DFT results

compound & symmetry & method & remark & average electron effective mass [m0] \\
\hline
BiSnSbTe₄ & R3m & rev-vdW-DF2 & doubtful: the gap is so narrow that the bands may be inverted & 0.10 \\
Na2HOCl & P21/m & LDA & - & 0.39 \\
LiAgAl2S4 & I-42m & LDA & - & 0.28 \\
Ga₅PAs₄ & I4̄ & GGA-PBEsol & - & 0.04 \\
Al₃NP₂ & P6₃mc & r²SCAN & - & 0.21 \\
Pb₂Sn₂Te₃Se & Cm & HSE06 & - & 0.15 \\
ZnAlPSe & R3m & MN15-L & - & 0.35 \\
CsBe₄P₃ & P4/mmm & LDA & - & 0.36 \\
LiAl₂NbO₆ & R3 & GGA-PBEsol & doubtful & 2.41 \\
Y₂Cl₂I₃Br & P1 & r2SCAN+D3(BJ) & doubtful & 1.39 \\
Cs3NaW2O8 & P-3m1 & GGA-PBEsol & - & 0.52 \\
Li₂GeS₃ & Imm2 & GGA-PBEsol & - & 0.42 \\
GaTaO₄ & F4̄3m & optB86b-vdW & - & 0.75 \\
Cs₃RbAg₂Bi₂ & Pm & r²SCAN & - & 0.21 \\
CsNaCdTe₂ & I4̄m2 & r2SCAN-L & - & 0.21 \\
Fr2TlGaCl6 & Fm-3m & r²SCAN & - & 0.40 \\
In₂SeCl₄ & I4/mmm & LDA & - & 0.70 \\
Li₂BeSi & F4̄3m & r²SCAN & - & 0.41 \\
AlGa₂PSb₂ & I4̄m2 & LDA & doubtful & 0.18 \\
YRhH6 & R-3m & GGA-PBEsol & - & 0.51 \\
YAgSn2S4 & P2/m & LAK & doubtful & 0.50 \\
GaAl₃As₂BiSb & Cm & LAK & - & 0.12 \\
InTlAl₃Sb₅ & Imm2 & TM & - & 0.04 \\
Mg7S2Se3Te2 & R3m & HSE12s & - & 0.24 \\
CaAs₂O₆ & C2/m & r²SCAN & - & 0.52 \\
BaGa₂Se₂Te₂ & Cccm & HISS & - & 0.34 \\
Al₅PSb₄ & R3m & GGA-PBEsol & doubtful: the gap is so narrow that the bands may be inverted & 0.14 \\
Sr6PbO8 & Fm-3m & mBJ & - & 0.70 \\
InAl₄Sb₄P & Cm & HSE06 & - & 0.29 \\
Zn₄SeTe₃ & I4̄2m & r²SCAN & - & 0.12 \\
K2ScSbTe3S & Pm & GGA-PBEsol & doubtful & 0.23 \\
HfPt2O6 & P-31m & mBJ & doubtful & 0.78 \\